Tetrakis(tert-butoxo)hafnium adsorbed on a full inhibitor layer of aniline (bound by aniline → C6H6N* + ½ H2; 5.4 per nm²), less one molecule per cell, on clean Cu(111) surface (1.48 nm² cell, gas at 10 Pa) was studied in transition-state theory on rev-vdW-DF2//r2SCAN+rVV10 (remark: not checked against measurements; with estimated vibrations), where its log10(equilibrium coverage) of the molecularly adsorbed species at 250 °C, as a fraction of sites and with reactions neglected equals -10.9.
Within transition-state theory on r2SCAN+rVV10, (3-aminopropyl)triethoxysilane adsorbed on NH2/NH-terminated amorphous Si3N4 (4.3 NH2/nm², 4.3 NH/nm²) (1.16 nm² cell, gas at 10 Pa) (remark: not checked against measurements; crowded by its periodic images; one patch of a glass that a learned potential made; the slab has a lower form) is found to have a log10(equilibrium coverage) of the molecularly adsorbed species at 250 °C, as a fraction of sites and with reactions neglected of -4.5.
Within transition-state theory on optB88-vdW//r2SCAN+rVV10, tetrakis(dimethylamido)titanium adsorbed on clean Ru(0001) surface (1.01 nm² cell, gas at 10 Pa) (remark: not checked against measurements; crowded by its periodic images) is found to have a log10(equilibrium coverage) of the molecularly adsorbed species at 250 °C, as a fraction of sites and with reactions neglected of 0.0.
MoOF4 adsorbed on a full inhibitor layer of (dimethylamino)trimethylsilane (bound by SiMe3(NMe2) → SiC5H14N* + ½ H2; 2.0 per nm²), less one molecule per cell, on clean Mo(110) surface (1.54 nm² cell, gas at 10 Pa) was studied in transition-state theory on optB88-vdW//r2SCAN+rVV10 (remark: not checked against measurements; with estimated vibrations), where its log10(equilibrium coverage) of the molecularly adsorbed species at 400 °C, as a fraction of sites and with reactions neglected equals 0.0.
HfCl4 adsorbed on a full inhibitor layer of butanethiol (bound by BuSH + OH* → C4H9S* + H2O; 2.7 per nm²) on amorphous TiO2 with 4.1 OH/nm² (1.46 nm² cell, gas at 10 Pa) was studied in transition-state theory on ωB97M-V//r2SCAN+rVV10 (remark: not checked against measurements; one patch of a glass that a learned potential made; with estimated vibrations), where its log10(equilibrium coverage) of the molecularly adsorbed species at 250 °C, as a fraction of sites and with reactions neglected equals 0.0.
Tetrakis(dimethylamido)hafnium adsorbed on a full inhibitor layer of (diethylamino)trimethylsilane (bound by SiMe3(NEt2) + H* → SiC3H9* + C4H11N; 2.5 per nm²) on amorphous HfO2 with 6.7 OH/nm² (1.19 nm² cell, gas at 10 Pa) was studied in transition-state theory on optB88-vdW//r2SCAN+rVV10 (remark: not checked against measurements; one patch of a glass that a learned potential made; with estimated vibrations), where its log10(equilibrium coverage) of the molecularly adsorbed species at 250 °C, as a fraction of sites and with reactions neglected equals -5.0.
Within transition-state theory on rev-vdW-DF2//r2SCAN+rVV10, MoCl5 adsorbed on a full inhibitor layer of CF3C2H4SH (bound by CF3C2H4SH + OH* → C3H4SF3* + H2O; 2.7 per nm²) on amorphous Al2O3 with 7.2 OH per nm² (1.11 nm² cell, gas at 10 Pa) (remark: not checked against measurements; one patch of a glass that a learned potential made; the slab has a lower form; with estimated vibrations) is found to have a log10(equilibrium coverage) of the molecularly adsorbed species at 400 °C, as a fraction of sites and with reactions neglected of -3.5.
MoCl5 adsorbed on a full inhibitor layer of butylphosphonic acid (bound by BuPO3H2 + OH* → PC4H10O3* + H2O; 5.6 per nm²) on Cu2O(100) with 5.6 bridging OH per nm² (a model of copper's native oxide) (1.43 nm² cell, gas at 10 Pa) was studied in transition-state theory on optB88-vdW//r2SCAN+rVV10 (remark: not checked against measurements; the adsorbed precursor is ionized, so this holds only at about one per cell; with estimated vibrations), where its log10(equilibrium coverage) of the molecularly adsorbed species at 400 °C, as a fraction of sites and with reactions neglected equals -6.9.
Within transition-state theory on optB88-vdW//r2SCAN+rVV10, tetraisopropoxohafnium adsorbed on a full inhibitor layer of butanethiol (bound by BuSH → C4H9* + S* + ½ H2; 2.7 per nm²), less one molecule per cell, on clean W(110) surface (1.48 nm² cell, gas at 10 Pa) (remark: not checked against measurements; with estimated vibrations) is found to have a log10(equilibrium coverage) of the molecularly adsorbed species at 250 °C, as a fraction of sites and with reactions neglected of 0.0.
Tricarbonyl(cycloheptatriene)molybdenum adsorbed on a full inhibitor layer of acetic acid (bound by AcOH → C2H3O2* + ½ H2; 5.6 per nm²) on pristine TiN(100) (1.78 nm² cell, gas at 10 Pa) was studied in transition-state theory on optB88-vdW//r2SCAN+rVV10 (remark: not checked against measurements; with estimated vibrations), where its log10(equilibrium coverage) of the molecularly adsorbed species at 250 °C, as a fraction of sites and with reactions neglected equals -7.7.
Tricarbonyl(trimethylenemethane)ruthenium adsorbed on a full inhibitor layer of acetic acid (bound by AcOH + OH* → C2H3O2* + H2O; 4.1 per nm²) on amorphous MoO3 slab with a surface OH density of 4.1 per nm², modeling the native oxide on molybdenum (1.46 nm² cell, gas at 10 Pa) was studied in transition-state theory on HSE06-D3(BJ)//r2SCAN+rVV10 (remark: not checked against measurements; a structure isn't fully relaxed; one patch of a glass that a learned potential made; the reference layer relaxed to a lower form; with estimated vibrations), where its log10(equilibrium coverage) of the molecularly adsorbed species at 250 °C, as a fraction of sites and with reactions neglected equals -8.8.
Tricarbonyl(trimethylenemethane)ruthenium adsorbed on amorphous SiO2 with 4.1 OH per nm² (1.45 nm² cell, gas at 10 Pa) was studied in transition-state theory on r2SCAN+rVV10 (remark: not checked against measurements; one patch of a glass that a learned potential made; the reference surface relaxed to a lower form; the slab has a lower form), where its log10(equilibrium coverage) of the molecularly adsorbed species at 250 °C, as a fraction of sites and with reactions neglected equals -6.3.
Aniline adsorbed on H-covered Si0.5Ge0.5(100)-(2×1) in which both atoms of every dimer carry one H each (1.22 nm² cell, gas at 10 Pa) was studied in transition-state theory on optB88-vdW//r2SCAN+rVV10 (remark: not checked against measurements; one random arrangement of the alloy), where its log10(equilibrium coverage) of the molecularly adsorbed species at 250 °C, as a fraction of sites and with reactions neglected equals -7.9.